We ran r2SCAN meta-GGA on tetragonal SrCe(AsO₄)₂ [I4̄] and found that its field gradient Vzz (Sr) is -1.50 ×10²¹ V/m², its field gradient's asymmetry (Sr) is 0.00, its quadrupole coupling size (Sr) is 11.1 MHz, its highest NQR line (Sr) is 1.85 MHz, its field gradient Vzz (Ce) is -2.74 ×10²¹ V/m² and its field gradient's asymmetry (Ce) is 0.00.
We ran r2SCAN meta-GGA on orthorhombic CaRu₂CP [Cmcm] and found that its states at the Fermi level per eV per atom of its element (Ca 3d) is 0.21, its states at the Fermi level per eV per atom of its element (Ru 4d) is 0.67, its states at the Fermi level per eV per atom of its element (C 2p) is 0.13 and its states at the Fermi level per eV per atom of its element (P 3p) is 0.16.
When orthorhombic RbPdF₅ [Imma] is calculated with r2SCAN meta-GGA, the formation energy is -2.0 eV/atom.
When Wadsley–Roth Nb₉VO₂₅ is calculated with r2SCAN shifted to the HSE06 gap, the refractive index at 589 nm (across c) is 2.33 and the refractive index at 589 nm (along c) is 2.27.